{"formula": "a-InGaZnO4 (cooling rate 3 K/ps)", "case": "In atom (with a share of the trapped electrons; neighbours O at 2.10, 2.25, 2.42 and 2.45 Å; nearest metal Ga at 2.66 Å; 3.48 Å from the defect) at interstitial H (charge -1; as a hydroxyl; nearest metals Ga at 2.4 Å, Zn at 2.5 Å, Zn at 2.9 Å, Zn at 2.9 Å and Ga at 3.1 Å)", "xc": "HSE06 on r²SCAN geometries", "remark": "such values missed their lab check, which had only other elements; a learned potential made the glass; metals trap two of the electrons, and in HSE06 such forms are almost never as stable as charge +1", "C_Q(¹¹⁵In) [MHz]": -373, "quadrupolar asymmetry parameter η_Q": 0.72}